Simulation summary

| Crystal | Space group | Theory | Result |
|---|---|---|---|
| Ti4CrGa3 | I4/mmm | r²SCAN | unscreened plasma energy of free electrons 2.53 eV; least unscreened plasma energy over polarisations 2.31 eV; lowest plasmon 17.38 eV; sunlight absorbed by an opaque piece 44 %; daylight through a 10 nm film 16 %; width of hyperbolic range 0.00 eV |
| Rb6AgF12 | R-3 | r²SCAN | energy above hull 65 meV/atom; cohesive energy 3.08 eV/atom; density 3.43 g/cm³ |
| YSc₂Zn₂ | Cmcm, No. 63 | r²SCAN | unscreened plasma energy of free electrons 2.92 eV; least unscreened plasma energy over polarisations 2.18 eV; lowest plasmon 13.03 eV; sunlight absorbed by an opaque piece 46 %; daylight through a 10 nm film 28 %; width of hyperbolic range 0.00 eV |
| Hf₂V₃W | R-3m, No. 166 | r²SCAN | interband ε2 (3 eV) 19; interband ε2 (5 eV) 8.8 |
| LiBi₃O₄At₂ | Amm2, No. 38 | r²SCAN | mean electron mass 0.39 m_e |
| Rb₂CaCdP₂ | Ibam, No. 72 | r2SCAN+rVV10 | mean Bader charge (Rb) 0.73 e; mean Bader charge (Ca) 1.36 e; mean Bader charge (Cd) 0.45 e; mean Bader charge (P) -1.64 e |
| YCuMg₃₀O₃₂ | P4/mmm, No. 123 | HSE | calculated band gap with spin-orbit coupling 3.34 eV |
| SrLaGe₂ | Pmc2₁, No. 26 | r²SCAN | magnetisation 0.078 T; spin polarisation at Fermi level 16 % |
| YSc₂Cu | Cmcm, No. 63 | r²SCAN | volume 23.2 Å³/atom |
| MnAl2Se2S2 | C2 | r²SCAN | band centre from the valence band top (filled shells, S 3p) -2.64 eV |
| SnGe3Se4 | Pm | r2SCAN+rVV10 | elastic constant (C46) 1.8 GPa |
| KCrVBr₆ | P-31c, No. 163 | r2SCAN+U+rVV10 | net moment 0.67 μB/atom |
| VMo₂Ir₃ | Pmmm, No. 47 | r²SCAN | states at Fermi level with spin-orbit coupling 0.71 per eV per atom |
| Zr₉Ni₂P₄ | P4/mbm, No. 127 | r²SCAN | absorption of a small sphere in water (400 to 700 nm) 15 μm²/μm³; absorption of a small sphere in water (700 to 1350 nm) 5.8 μm²/μm³ |
| C₁₃H₁₂Cl₂FeN₃O₃ | P-1, No. 2 | r2SCAN+rVV10 | mean electron mass 43.00 m_e |
| LaCu₃S₃ | R-3, No. 148 | r²SCAN | electron mass (in the ab plane) 0.99 m_e; electron mass (along c) 0.72 m_e |
| RbSrCrCl₆ | P-31c, No. 163 | r2SCAN+U+rVV10 | mean Bader basin volume (Rb) 28.6 Å³; mean Bader basin volume (Sr) 19.3 Å³; mean Bader basin volume (Cr) 9.2 Å³; mean Bader basin volume (Cl) 34.5 Å³ |
| HfPd₂Zn₂ | C2/c, No. 15 | r²SCAN | resistivity times mean free path along worst axis 26.1 ×10⁻¹⁶ Ω m² |
| Y₃Co₂Al₅ | P4/mbm, No. 127 | r²SCAN | volume 18.6 Å³/atom |
| Rb₂UO₂Cl₄·2H₂O | P-1, No. 2 | r²SCAN | bulk over shear modulus 2.84; longitudinal sound speed 2.55 km/s; transverse sound speed 1.25 km/s; mean sound speed 1.40 km/s; Debye temperature 154 K; minimum lattice thermal conductivity 0.38 W/(m K) |
| MnNi₄ | I4/m, No. 87 | r²SCAN | electrons per atom (filled shells, Mn 3d) 5.7; band centre from the Fermi level (filled shells, Mn 3d) -2.67 eV; electrons per atom (filled shells, Ni 3d) 8.8; band centre from the Fermi level (filled shells, Ni 3d) -2.28 eV |
| BaIrO₃ | P6₃mc, No. 186 | r²SCAN | interband ε2 (0.5 eV) 0.41; interband ε2 (0.75 eV) 0.07; interband ε2 (1 eV) 0.07; interband ε2 (1.25 eV) 0.21; interband ε2 (1.5 eV) 0.16; interband ε2 (2 eV) 0.07 |
| Ta₅Ga₃ | I4/mcm, No. 140 | r²SCAN | volume 16.6 Å³/atom |
| LiV₂O₆H | C2/c, No. 15 | r²SCAN | quadrupole coupling size (V) 4.25 MHz; highest NQR line (V) 0.879 MHz; field gradient Vzz (H) 0.64 ×10²¹ V/m²; field gradient's asymmetry (H) 0.22; quadrupole coupling size (H) 0.044 MHz; highest NQR line (H) 0.035 MHz |